Simulation summary

[DFT (r2SCAN)] CaCuS₃Y (Pnma, #62): average QTAIM charge of Ca = 1.55 e, average QTAIM charge of Y = 1.99 e, average QTAIM charge of Cu = 0.38 e, average QTAIM charge of S = -1.31 e
[r2SCAN+rVV10] C10H6CoN6NaO8 (P-1): average QTAIM charge of Na = 0.90 e, average QTAIM charge of Co = 1.36 e, average QTAIM charge of C = 0.81 e, average QTAIM charge of O = -0.88 e, average QTAIM charge of N = -0.69 e, average QTAIM charge of H = 0.14 e
[DFT (r2SCAN)] Sr2MgPt4Zn3 (P-4m2): average QTAIM charge of Sr = 1.43 e, average QTAIM charge of Mg = 1.54 e, average QTAIM charge of Pt = -1.31 e, average QTAIM charge of Zn = 0.28 e
[DFT (r2SCAN)] Ag₄S₄Ti (I4̄2m, #121): average QTAIM charge of Ag = 0.43 e, average QTAIM charge of Ti = 1.73 e, average QTAIM charge of S = -0.87 e
[DFT (r2SCAN)] Fe₃Ge₄Mg₂ (Fmmm, #69): average QTAIM charge of Mg = 1.61 e, average QTAIM charge of Fe = -0.29 e, average QTAIM charge of Ge = -0.59 e
[r2SCAN+rVV10] La₂Se₅Zr (Pnma, #62): average QTAIM charge of La = 1.83 e, average QTAIM charge of Zr = 2.03 e, average QTAIM charge of Se = -1.14 e
[DFT (r2SCAN)] BaO₄Pd₃ (Pm3̄n, #223): average QTAIM charge of Ba = 1.52 e, average QTAIM charge of Pd = 0.81 e, average QTAIM charge of O = -0.99 e
[DFT (r2SCAN)] I₆O₁₈Rb₂Ta (R3̄, #148): average QTAIM charge of Rb = 0.90 e, average QTAIM charge of Ta = 2.98 e, average QTAIM charge of I = 2.62 e, average QTAIM charge of O = -1.14 e
[DFT (r2SCAN)] AgCaLaZn (F4̄3m, #216): average QTAIM charge of Ca = 1.32 e, average QTAIM charge of La = 1.24 e, average QTAIM charge of Ag = -1.39 e, average QTAIM charge of Zn = -1.17 e
[r2SCAN+U] CaF₄Ni (I4/mcm, #140): average QTAIM charge of Ca = 1.70 e, average QTAIM charge of Ni = 1.51 e, average QTAIM charge of F = -0.80 e
[DFT (r2SCAN)] Ni₂Sn₂VY (Pmn2₁, #31): average QTAIM charge of Y = 1.61 e, average QTAIM charge of V = 1.07 e, average QTAIM charge of Ni = -1.01 e, average QTAIM charge of Sn = -0.33 e
[DFT (r2SCAN)] Ga₃RuSc₃Si₂ (P6̄2m, #189): average QTAIM charge of Sc = 1.54 e, average QTAIM charge of Ru = -1.36 e, average QTAIM charge of Ga = -0.10 e, average QTAIM charge of Si = -1.48 e